one N atom replacing one O atom in amorphous In-Ga-Zn oxide (In:Ga:Zn atomic ratio 2:1:2), at an O site originally bonded to Zn at 1.97 Å, In at 2.04 Å, In at 2.09 Å / r²SCAN (remark: a learned potential made the glass; not checked against measurements, and a related check on crystals missed; one site in one model; in a larger cell the conduction band may take its electrons) / transition level above valence band (+1/-1): 1.08 eV
a-InGaZnO$_{4}$ at a low density of 4.75 g/cm³, O atom (bonded to 2 In and 1 Zn; 2.51 Å from the defect) at interstitial H (charge -1; as H on metal; nearest metals In at 1.9 Å, Zn at 1.9 Å, In at 2.3 Å, Ga at 3.1 Å and In at 3.3 Å) / HSE06 on r2SCAN geometries (remark: such values missed their lab check; a learned potential made the glass; usually not the lowest form at this charge; includes a lasting rearrangement of the glass) / quadrupole coupling C_Q of ¹⁷O: 4.01 MHz
model native oxide of Mo: a-MoO$_{3}$, 4.1 OH nm⁻², reaction O-H* + MoOF4 → O-MoF4(OH)*, 1.46 nm² cell / HSE06-D3(BJ)//r2SCAN+rVV10 (remark: not checked against measurements; one patch of a glass that a learned potential made) / reaction energy (from the separated reactants to the adsorbed products): -0.10 eV
formation of the BFI⁺/F⁻ ion pair in electron collisions with free BF$_{2}$I molecules / CCSD(T)//ωB97X-D3(BJ) (remark: not checked against measurements) / thermochemical threshold energy at 0 K: 11.14 eV
Rh_4 supported on hydroxylated α-Al$_{2}$O$_{3}$ (0001) with 15.3 bridging OH/nm², lowest form found, unreacted with the surface / HSE06+D3(BJ)//r2SCAN+rVV10 (remark: the same calculation in r2SCAN+rVV10 missed its lab check) / binding energy per atom against isolated adatoms (positive if bound): 1.35 eV / binding energy per atom against free atoms (positive if bound): 2.40 eV / energy to split into adsorbed clusters of 2 and 2 atoms: 2.88 eV
transition state of the gas-phase ligand exchange Cu(dmap)2 + Si2H6 → CuH(dmap) + CH3N(CH3)CH2CH(CH3)OSiH2SiH3, doublet path; dmap: 1-dimethylamino-2-propoxide / ωB97X-D3(BJ) / magnitude of the imaginary frequency: 74 cm-1 / Cu-Si distance (additional bond between the two reactants): 2.83 Å / Cu-Si Mayer bond order (additional bond between the two reactants): 0.16 / total Hirshfeld charge on the first reactant's atoms: 0.33 e / net spin population on the first reactant's atoms: 0.97
tetragonal Ni$_{3}$Ta, (001) top surface, current in that plane and perpendicular to [100], single crystal with fully diffuse surfaces / r2SCAN + a Boltzmann size-effect model (remark: not checked against measurements; its bulk resistivity comes from a calculation that missed its lab check) / thin-film resistivity at 295 K (5 nm thick): 18.4 μΩ cm / thin-film resistivity at 295 K (10 nm thick): 14.0 μΩ cm / thin-film resistivity at 295 K (20 nm thick): 11.5 μΩ cm
oxygen vacancy with 2 incorporated chlorine atoms near the interface of amorphous Al$_{2}$O$_{3}$ on amorphous InGaZnO$_{4}$, 0.2 Å into the amorphous InGaZnO4 from interface 1 / TASK (remark: one site in one model; one charge is only metastable; the glass itself may hold the carrier; the same calculation in HSE06 missed its lab check) / transition level above valence band of amorphous InGaZnO4 (+1/0): -0.18 eV